Ti6Al2C [No. 225] by DFT-r2SCAN → mean density of states in a window of roughly ±0.2 eV centred on EF 1.006 states/eV per atom, DOS spin polarization near EF -55.07 %, highest spin magnetic moment among all atomic sites 0.267 μB
(100)-oriented Sc6CN2 surface [No. 12], 13.7 Å thick film by DFT-PBEsol → mean density of states in a window of roughly ±0.2 eV centred on EF 0.717 states/eV per atom
(100)-oriented La4InTe3 surface [No. 139], 16.0 Å thick film by BLYP → mean density of states in a window of roughly ±0.2 eV centred on EF 0.491 states/eV per atom
(110)-oriented Ca5Mg surface [No. 123], 11.1 Å thick film by DFT (LDA) (remark: doubtful) → mean density of states in a window of roughly ±0.2 eV centred on EF 1.192 states/eV per atom
(010)-oriented Sr3Mg2Al4 surface [No. 12], 4.8 Å thick film by vdW-DF3-opt1 → mean density of states in a window of roughly ±0.2 eV centred on EF 0.590 states/eV per atom
Ru5Ni [No. 155] by DFT-HSE06 → mean density of states in a window of roughly ±0.2 eV centred on EF 0.726 states/eV per atom
(111)-oriented RhPt3 surface [No. 221], 6.7 Å thick film by v2-sregTM → mean density of states in a window of roughly ±0.2 eV centred on EF 2.187 states/eV per atom
(010)-oriented HfW3C4 surface [No. 12], 6.2 Å thick film by DFT-HSE06 → mean density of states in a window of roughly ±0.2 eV centred on EF 0.359 states/eV per atom
Y2IrSi2, slab cut parallel to the (100) plane, ~13 Å thick, indexed on the ordered crystal's axes by HISS+SOC → mean density of states in a window of roughly ±0.2 eV centred on EF 0.417 states/eV per atom
Ti3Co2Al3 [P-62m], (10-10) surface, 11.6 Å film by TM → mean density of states in a window of roughly ±0.2 eV centred on EF 0.802 states/eV per atom
Au7CuAl2 [No. 139] by SG4 → mean density of states in a window of roughly ±0.2 eV centred on EF 0.305 states/eV per atom
Ta2WS5Se [No. 8] by OFR2 → mean density of states in a window of roughly ±0.2 eV centred on EF 0.567 states/eV per atom